PBE+D3 predicts that monoclinic B₄C (tetraboron carbide) (space group Cm) has a mean atomic volume of 7.1 A^3/atom.
DFT-HSE06 gives tetragonal barium titanium oxide (space group P4mm) (geometry optimized with r2SCAN) a calculated direct gap Eg^dir of 3.77 eV. In experiments on BaTiO3 (P4mm), the smallest direct gap is 3.05 eV (298 K, optical absorption).